{"formula": "Na2CaNpSe4", "sg": "P2/m", "xc": "r2SCAN+rVV10", "me* [m0]": 4.20}
{"formula": "VNb3", "sg": "Fm-3m", "xc": "r2SCAN meta-GGA", "elastic constant C11 [GPa]": 248, "elastic constant C12 [GPa]": 112, "elastic constant C44 [GPa]": 27.9}
{"formula": "C13H14Cl2N2Zn", "sg": "P21/m", "xc": "r2SCAN+rVV10", "shortest H–C bond length [Å]": 1.08, "shortest N–C bond length [Å]": 1.34, "NN C–C separation [Å]": 1.38, "shortest N–Zn bond length [Å]": 2.03, "shortest Zn–Cl bond length [Å]": 2.24}
{"formula": "Ga2RhLa", "sg": "Cmmm", "xc": "r2SCAN meta-GGA", "mean atoms-in-molecules (AIM) basin volume for La [Å³]": 22.5, "mean atoms-in-molecules (AIM) basin volume for Rh [Å³]": 21.6, "mean atoms-in-molecules (AIM) basin volume for Ga [Å³]": 19.6}
{"formula": "C12H10Cu3I3N6", "sg": "P-1", "xc": "r2SCAN+rVV10", "H 1s electron count per atom (filled states)": 0.6, "band center ε_1s − E_VBM of occupied H states [eV]": -7.39, "I 5p electron count per atom (filled states)": 5.5, "band center ε_5p − E_VBM of occupied I states [eV]": -2.64}
{"formula": "Sn2Ba5As6", "sg": "Pbam", "case": "Sn-119 Mossbauer data", "xc": "r2SCAN+rVV10", "tin isomer shift referenced to SnO2 or CaSnO3 [mm/s]": 1.74, "ΔEQ(Sn) [mm/s]": 0.55, "main component Vzz of the EFG tensor at Sn [×10²¹ V/m²]": -6.24, "EFG asymmetry parameter η at the Sn site": 0.60}
{"formula": "Pt2IrMg3Y3", "sg": "P-62m", "xc": "r2SCAN meta-GGA", "compression modulus [GPa]": 93}
{"formula": "Ir3La4", "sg": "C2/m", "xc": "r2SCAN meta-GGA", "plasma energy [eV]": 3.26, "root-mean-square Fermi velocity [×10⁵ m/s]": 4.32, "product of resistivity and mean free path [×10⁻¹⁶ Ω m²]": 21.2, "minimum plasma energy ħω_p [eV]": 3.19, "max. plasma freq. [eV]": 3.33, "product of resistivity and electron mean free path along the most favourable axis [×10⁻¹⁶ Ω m²]": 20.2}